Crystal; Case; Functional; Remark; Result
gas-phase reaction AsH2(nPr) → AsH3 + propene; -; transition-state theory on ωB97M(2)//PBE0-D3(BJ); not checked against measurements; "log10[k∞(200 °C)/s⁻¹] -17.0; log10[k∞(300 °C)/s⁻¹] -11.6; log10[k∞(400 °C)/s⁻¹] -7.8"
the gas-phase reaction Ru(EtCp)2 + HF → Ru(EtCp)F + EtCpH; -; PBE0-D3(BJ); not checked against measurements; "molar enthalpy of reaction, Δ_rH_m, at 298 K 250.5 kJ/mol; ΔS(298 K, 1 bar) for the reaction 79 J/(mol K)"
gas-phase reaction ZrI(NMe2)3 → Zr(NMe2)3 + I; -; a collision-limit estimate on ωB97M(2)//PBE0-D3(BJ); not checked against measurements; "upper bound on log10(k∞/s⁻¹) at 200 °C -26.7; upper bound on log10(k∞/s⁻¹) at 300 °C -19.1; upper bound on log10(k∞/s⁻¹) at 400 °C -13.7"
SnO2(110) (rutile, fluorinated, F coverage 9.3 nm⁻²); reaction Sn* + F* + CH3OH(g) → Sn(OCH3)* + HF(g) at a top Sn atom (originally bonded to 5 O and 1 F), periodic surface cell, 1.29 nm² in area; r2SCAN+rVV10; "not checked against measurements; a state may be metastable; sensitive to the slab's thickness"; ligand uptake energy (negative = exothermic) 0.22 eV
TiN(111) terminated by a full O overlayer where the next N plane would sit, with one H per three O; tetrakis(dimethylamido)hafnium adsorbed, 0.93 nm² of surface per supercell; r2SCAN+rVV10; a lower, reacted state exists; "shortest H_mol···H_surf contact 2.07 Å; net Bader charge of the adsorbed molecule 0.02 e"
a-InGaZnO (In:Ga:Zn = 4:2:3); "O atom (bonded to 1 In, 1 Ga and 1 Zn; 3.74 Å from the defect) at an O vacancy (charge +2; the missing O was bonded to 1 Ga and 2 Zn; nearest metals Zn at 2.0 Å, Ga at 2.1 Å, Zn at 2.3 Å, In at 3.5 Å and Ga at 3.6 Å)"; r2SCAN meta-GGA; "such values missed their lab check; a learned potential made the glass; the sign means little, as η is near 1"; "C_Q (e²qQ/h) of ¹⁷O 4.86 MHz; electric field gradient asymmetry parameter 0.92"
a-InGaZnO (In:Ga:Zn = 1:3:6); "O atom (neighbours Ga at 1.85 Å (which has 3 O), Ga at 1.88 Å (4 O), Zn at 1.98 Å (5 O); 2.97 Å from the defect) at an O vacancy (charge +1; the missing O was bonded to 1 In, 1 Ga and 1 Zn; nearest metals Ga at 2.1 Å, In at 2.1 Å, Zn at 2.5 Å, Zn at 3.2 Å and Ga at 3.4 Å)"; HSE06 on r2SCAN geometries; "a learned potential made the glass; this form is never the stable one in HSE06"; "s-projected atomic spin population (PAW sphere) 0.008 electrons; on-site p spin magnetisation within the PAW radius 0.053 electrons"
pristine Ru(0001); "reaction MoCl5 → MoCl4* + Cl* at a full inhibitor layer of acetylacetone (enol) (bound by Hacac → C5H7O2* + ½ H2; 2.5 per nm²), less one molecule per cell,, 1.57 nm² supercell, gas pressure 10 Pa"; transition-state theory on r2SCAN+rVV10; "not checked against measurements; with estimated vibrations"; "log10 of the net rate per site in s⁻¹ at 250 °C, for this reaction in the absence of competing ones 4.1; log10 of the net rate per site in s⁻¹ at 400 °C, for this reaction in the absence of competing ones 4.1; log10 of the net rate per site in s⁻¹ at 550 °C, for this reaction in the absence of competing ones 4.0"